hydroxylated m-ZrO₂(1̄11) slab with 4.5 bridge-bonded OH per nm² of surface, surface O atom (bonded to 3 Zr, and to Si of the adsorbate; 0.7 Å below the adsorbate-free surface's top heavy atom) beside intact adsorbed SiCl4, coverage 0.75 per nm²; r2SCAN+rVV10 (remark: partly dissociated, with a bond stretched by over 18%; a bond of the surface opens); min. O-Zr bond distance: 2.28 Å; longest O–Zr bond: 2.50 Å; distance from surface O to the bonded Si atom of the adsorbate: 1.74 Å